Simulation summary

[B2GP-PLYP-D3(BJ)//ωB97X-D3(BJ)] ZrCl2⁻ formation through loss of neutral NH2 in DEA to gaseous ZrCl2(NH2) (remark: not checked against measurements): thermochemical threshold at 0 K = 3.09 eV
[LAK on r²SCAN geometries] amorphous Ga2O3, O atom (neighbours Ga at 1.88 Å (which has 5 O), Ga at 1.90 Å (5 O), Ga at 1.95 Å (5 O); H at 2.21 Å; 2.21 Å from the defect) at interstitial H (charge 0; as H on metal; nearest metals Ga at 1.8 Å, Ga at 2.5 Å, Ga at 2.5 Å, Ga at 2.8 Å and Ga at 3.0 Å) (remark: a learned potential made the glass; this form is never the stable one in HSE06): l = 0 component of the spin population in the atom's PAW augmentation sphere = 0.006 electrons, np↑ − np↓ within the atomic PAW sphere = 0.060 electrons
[HISS] 4H-silicon carbide (space group #186), point defect V_C, on the quasi-cubic site of C, net spin 1 μB at charge +1 and 0 μB at charge 0, in a metastable form at charge 0 (remark: a lower electronic state was found; such barriers missed their lab check, and real ones can be far lower): Marcus barrier height for electron trapping at the defect with charge +1 = 0.21 eV, height of the crossing point above the initial-state minimum in the configuration coordinate diagram, hole capture at q = 0 = 0.70 eV, non-radiative hole-capture barrier by Marcus theory, starting from charge state 0 = 0.59 eV
[hybrid DFT (HSE06)] anatase TiO2 (space group I41/amd), Ta on Ti's site, with the pure elements as reservoirs (remark: a hybrid suits this metal reservoir poorly; not checked against measurements): formation energy (EF = Eg/2) = -1.05 eV, stable charge state q at midgap EF = 1 e, formation energy at the VBM for charge state +1 = -2.89 eV
[r²SCAN with a full core hole] non-crystalline In–Ga–Zn oxide with [In]:[Ga]:[Zn] = 10:1:1, O atom (neighbours Zn at 1.98 Å (which has 5 O), In at 2.19 Å (5 O), In at 2.24 Å (6 O), In at 2.37 Å (6 O); 2.38 Å from the defect) at an O vacancy (charge +2; the missing O was bonded to 2 In and 1 Zn; nearest metals In at 2.1 Å, Zn at 2.2 Å, In at 2.6 Å, In at 3.3 Å and In at 3.4 Å), 1 eV broadening, energy scale calibrated to ZnO's measured peak (remark: such values missed their lab check; a learned potential made the glass): O K-edge onset energy (σ = 0.25 Mb) = 531.13 eV, absorption-weighted mean photon energy ⟨E⟩ at the O K edge from 528 to 548 eV = 537.93 eV, E_peak (O K-edge XAS, peak 1 of 3) = 533.7 eV, energy position of oxygen K-edge XANES peak 2 of 3 = 537.0 eV, oxygen K-edge NEXAFS peak position (3rd peak out of 3) = 541.1 eV
[HSE06 (relaxed in HSE06)] self-trapped holes (a peroxide at charge +2) in amorphous In-Zn oxide (In:Zn = 2:1), on atoms within a few Å of an O site at the top of the valence band, originally bonded to Zn at 1.98 Å, Zn at 1.98 Å, In at 2.09 Å, In at 2.21 Å (remark: a learned potential made the glass; not checked against measurements, and a related check on crystals missed; one site in one model; the glass itself moved as HSE06 relaxed it): (0/+) level's depth below the conduction band minimum = 1.76 eV, (0/+) level relative to the valence band maximum = 0.19 eV
[DFT (r2SCAN)] non-crystalline In–Ga–Zn oxide with [In]:[Ga]:[Zn] = 1:4:1, O atom (neighbours Zn at 1.89 Å (which has 4 O), Ga at 2.03 Å (5 O), Ga at 2.29 Å (5 O); H at 0.995 Å; 1.0 Å from the defect) at interstitial H (charge 0; as a hydroxyl; nearest metals Ga at 2.1 Å, Ga at 2.4 Å, Zn at 2.4 Å, Ga at 2.6 Å and Ga at 3.3 Å) (remark: not checked against measurements; a learned potential made the glass; it may ionize in a larger cell; this form is never the stable one in HSE06): Fermi contact coupling A_iso of ¹⁷O = -79.0 MHz, oxygen-17 principal hyperfine parameter A of smallest magnitude = -66.0 MHz, oxygen-17 principal hyperfine parameter A of intermediate magnitude = -66.0 MHz, oxygen-17 principal hyperfine parameter A of largest magnitude = -103 MHz
[BEEF-vdW on rescaled rev-vdW-DF2 geometries] hafnium incorporated at one Al lattice site 5.3 Å beneath the Al3Ta(110) surface (Al-terminated) (remark: the same calculation in rev-vdW-DF2 missed its lab check on pure metals): Hf_Al defect formation energy with chemical potentials from solid Hf and solid Al = 1.28 eV
[transition-state theory on rev-vdW-DF2//r²SCAN+rVV10] bare Ru(0001), reaction [C2H3O2]* + HfCpCl3 → Cl* + [C2H3O2]Hf(C5H5)Cl2* (HfCpCl3 = trichloro(cyclopentadienyl)hafnium) at a full inhibitor layer of acetic acid (bound by AcOH → C2H3O2* + ½ H2; 7.6 per nm²), 1.57 nm² cell, gas at 10 Pa (remark: not checked against measurements; a higher saddle may lie on the way; a product has no bond to the surface, and might desorb; with estimated vibrations): common logarithm of the rate coefficient for the reverse process (per second) at 250 °C = -16.5
[r²SCAN on r²SCAN+rVV10 geometries] glassy SiO_x at x = 1.75 (Si40O70 structural model), reaction Si-O + H2O → Si-OH + H-O of one molecule with one Si-O bond, at one 1.64 Å bond picked for a low transition state and for a low product, with the attacked Si bonded to 3 O and 1 Si, and the leaving O to 2 Si at an angle of 139° to the bond (remark: barely checked against measurements; the glass is a bond-switching model; probably about 0.2 eV too low, to judge by coupled cluster on molecules): ETS (vs. free gas + empty glass) = 0.60 eV, Ea (from the molecule's lowest state next to the bond) = 0.85 eV
[r²SCAN+rVV10] H/Si(100)-(2×1) with H-Si-Si-H dimers, etch step (*Si)2(*SiH)SiH + HCl(g) → (*Si)2SiHCl + *SiH2 (HCl breaking the Si-Si dimer bond; biaxially strained by +2%), 1.23 nm² cell: Si-Cl distance at the transition state (a bond that the reaction forms) = 3.16 Å, Si-H distance at the transition state (a bond that the reaction forms) = 1.72 Å, scissile Cl–H bond length in the transition structure = 1.91 angstrom, scissile Si–Si bond length in the transition-state geometry = 2.92 angstrom, lower limit of the transition-state imaginary vibrational frequency = 634 1/cm
[scalar-relativistic r²SCAN] Al + Co system (two neutral atoms in free space), lowest electronic state found, relative to the separate atoms (remark: not checked against measurements): pair interaction energy at an interatomic distance of 0.45 Å = 950.5 eV, pair interaction energy at an interatomic distance of 0.5 Å = 700.0 eV, pair interaction energy at an interatomic distance of 0.6 Å = 403.8 eV, pair interaction energy at an interatomic distance of 0.7 Å = 245.6 eV